Calculated properties

- hydroxylated α-cristobalite SiO2(101) with 4.9 single silanols per nm², reaction O-Si(nPr)(OMe)2* + H → O-Si(OMe)2* + C3H8 (ligand's removal by a hydrogen atom; following O-H* + Si(nPr)(OMe)3 → O-Si(nPr)(OMe)2* + MeOH; the grafted Si is bonded to one O of the surface), 1.63 nm² cell: r²SCAN+rVV10 (remark: not checked against measurements) E_ads of the unreacted molecule (negative = bound) -0.04 eV, overall reaction energy, from separated reactants to separated products -0.40 eV, reaction energy excluding product desorption (separated reactants to adsorbed products) -0.71 eV, energy needed to release the adsorbed product into the gas phase 0.32 eV
- amorphous InGaZnO4 cooled from the melt at 3 K/ps, Zn atom (bonded to 4 O at 1.90 to 1.97 Å), defect-free, quenched sample 2: r2SCAN meta-GGA (remark: such values missed their lab check; a learned potential made the glass) ⁶⁷Zn quadrupolar coupling constant C_Q -13.7 MHz, quadrupolar asymmetry 0.14